Q: What does HSE06 on r2SCAN geometries give for a Zn atom (bonded to 4 O; 3.60 Å from the defect) at an O vacancy holding one H (charge +1; as H on metal; the missing O was bonded to 1 In and 3 Zn; nearest metals Zn at 2.0 Å, Zn at 2.2 Å, In at 2.6 Å, Zn at 2.7 Å and Zn at 3.2 Å) in amorphous indium zinc oxide with an atomic In:Zn ratio of 1:5 (remark: such values missed their lab check; a learned potential made the glass)?
A: The electric quadrupole interaction constant C_Q(⁶⁷Zn) is 18.1 MHz.

Q: What does HSE06 on r2SCAN geometries give for a Zn atom (bonded to 4 O; 3.61 Å from the defect) at interstitial H (charge -1; as H on metal; nearest metals Zn at 1.6 Å, Zn at 1.7 Å, Zn at 2.5 Å, Zn at 3.0 Å and Ga at 3.0 Å) in amorphous gallium zinc oxide with an atomic Ga:Zn ratio of 1:5 (remark: such values missed their lab check; a learned potential made the glass; usually not the lowest form at this charge; includes a lasting rearrangement of the glass)?
A: The electric quadrupole interaction constant C_Q(⁶⁷Zn) is 11.9 MHz.

Task: estimate the LAK on r2SCAN geometries result for a Zn atom (bonded to 4 O; 3.74 Å from the defect) at an O vacancy holding one H (charge -1; as H on metal; the missing O was bonded to 1 Ga and 2 Zn; nearest metals Ga at 1.8 Å, Zn at 1.9 Å, Zn at 2.5 Å, Ga at 2.9 Å and Zn at 3.4 Å) in amorphous In-Ga-Zn-O (In:Ga:Zn = 1:3:6) (remark: such values missed their lab check; a learned potential made the glass; it may ionize in a larger cell; metals trap two of the electrons, and in HSE06 such forms are almost never as stable as charge +1).
Answer: electric quadrupole interaction constant C_Q(⁶⁷Zn) -25.8 MHz

Task: estimate the LAK on r2SCAN geometries result for a Zn atom (with a share of the trapped electrons; neighbours O at 1.95, 1.96 and 2.01 Å; nearest metal In at 2.65 Å; 2.09 Å from the defect) at an O vacancy (charge 0; the missing O was bonded to 2 In and 2 Zn; nearest metals In at 1.7 Å, Zn at 2.1 Å, Zn at 2.4 Å, In at 2.6 Å and Zn at 3.2 Å) in amorphous indium zinc oxide with an atomic In:Zn ratio of 1:2 (remark: such values missed their lab check; a learned potential made the glass; it may ionize in a larger cell).
Answer: electric quadrupole interaction constant C_Q(⁶⁷Zn) -13.5 MHz and asymmetry η_Q of the quadrupole coupling tensor 0.09

Task: estimate the r²SCAN result for a Zn atom (bonded to 5 O; 3.89 Å from the defect) at an O vacancy holding one H (charge +1; as H on metal; the missing O was bonded to 3 Ga; nearest metals Ga at 1.8 Å, Ga at 1.9 Å, Ga at 2.5 Å, Zn at 3.4 Å and Zn at 3.6 Å) in amorphous gallium zinc oxide with an atomic Ga:Zn ratio of 1:2 (remark: such values missed their lab check; a learned potential made the glass; includes a lasting rearrangement of the glass).
Answer: electric quadrupole interaction constant C_Q(⁶⁷Zn) 27.5 MHz and asymmetry η_Q of the quadrupole coupling tensor 0.32